DFT results

vdW-DF-C09 predicts that indium(III) arsenide in P4/mmm (at the lattice parameters of InSb) (remark: doubtful) has a mean carrier speed at the Fermi energy of 10.22 10⁵ m/s. DFT-PBEsol gives MnFeCo2 in P2/m (-1.2% biaxial strain in the (010) plane) a mean carrier speed at the Fermi energy of 2.201 10⁵ m/s, a spin polarization near the Fermi level of 4.19 %, a maximum site-projected spin moment of 2.333 Bohr magnetons, an energy relative to the unstrained structure of 3.779 meV atom⁻¹ and a ⟨σ∥⟩ (tension positive) of -4.285 GPa. WC predicts that TaNbAsP in Imm2 ((001)-plane biaxial strain: +2.4%) (remark: doubtful) has a mean carrier speed at the Fermi energy of 3.172 10⁵ m/s. DFT (LDA) gives L12 TiPt3 in Pm-3m ((110)-plane biaxial strain: +1%) a mean carrier speed at the Fermi energy of 2.700 10⁵ m/s. rev-vdW-DF2 predicts that TaSiC2 in Pmm2 (remark: doubtful) has a mean carrier speed at the Fermi energy of 3.670 10⁵ m/s. DFT-PBEsol predicts that Fe2PBr in R-3m (6 GPa) has a mean carrier speed at the Fermi energy of 1.692 10⁵ m/s and a maximum site-projected spin moment of 0.979 Bohr magnetons. DFT-PBEsol predicts that L11 NiCu in R-3m (at 4.5 GPa) has a mean carrier speed at the Fermi energy of 3.561 10⁵ m/s. LAK predicts that NiCoO2 in R-3m (on the lattice of PtCoO2) has a mean carrier speed at the Fermi energy of 1.758 10⁵ m/s and a maximum site-projected spin moment of 2.973 Bohr magnetons. DFT-PBEsol predicts that barium monogermanide in Cmcm (remark: doubtful) has a mean carrier speed at the Fermi energy of 3.188 10⁵ m/s. revTPSS predicts that WAl in Cmmm (remark: doubtful) has a mean carrier speed at the Fermi energy of 6.963 10⁵ m/s. DFT (LDA) gives IrAl3 in R-3m (-2.4% strain along the [1-100] axis, no transverse cell relaxation) (remark: doubtful) a mean carrier speed at the Fermi energy of 6.504 10⁵ m/s. DFT-PBEsol gives L21 MnFe2Al (at the lattice parameters of MnFe2Si) a mean carrier speed at the Fermi energy of 1.128 10⁵ m/s and a maximum site-projected spin moment of 2.066 Bohr magnetons.